At the r2SCAN level, the 10 non-hydroxyl O atoms (those within 4 Å of the defect) at interstitial H (charge -1; as a hydroxyl; nearest metals Zn at 2.5 Å, Zn at 2.5 Å, In at 2.6 Å, Ga at 2.7 Å and Ga at 2.9 Å) in low-density non-crystalline InGaZnO4 (mass density 5.53 g/cm³) (remark: not checked against measurements; a learned potential made the glass; metals trap two of the electrons, and in HSE06 such forms are almost never as stable as charge +1; without the cell's charged background, about 0.2 eV higher per unit of positive charge) shows a mean O 1s ΔBE (initial state, same atoms, defective minus defect-free) of -0.06 eV.